Formula; Space group; System; Method; Remark; Result
hafnium telluride HfTe2; P-3m1; vanadium-on-Hf substitution, 1 of 9 replaced; PET-OMat-S (machine-learned potential); doubtful: it includes the strain energy of another functional's geometry; substitution energy E_sub 1.72 eV
titanium carbide Ti8C5; R-3m; -; PBE; -; density of states N(E) averaged over approximately EF ± 0.4 eV 0.512 states/eV per atom
zirconium nickel silicide ZrNiSi2; Pmn21; (100) slab, t_film = 7.7 Å; PBE; -; vacuum work function 4.03 eV
potassium palladium carbide K2PdC2; P-3m1; (11-20) slab, t_film = 5.2 Å; HSE06@PBE; -; conduction band minimum below the vacuum level 0.68 eV
Co-Ag-Cu compound CoAgCu; I4mm; -; EAM (force field); -; volume 13.7 Å3/atom
ordered PbSe0.6Te0.4(100) surface; C2/m; t_film = 12.7 Å; HSE06@PBE; -; ionization potential 5.06 eV
Cd3HgSeTe3; R3m; -; PET-MAD-S 1.6 (machine-learned potential); -; wavenumber of the lowest-lying optical phonon at the Brillouin zone centre (negative if imaginary) 19.30 cm⁻¹
Ge2SbGaTe5; P3m1; neutral Ge antisite on the Te site (next to 3 Sb), periodic cell with 36 atoms; rev-vdW-DF2; -; "average outward breathing displacement of the defect's nearest neighbours -0.280 Å; largest displacement of a host atom 0.302 Å"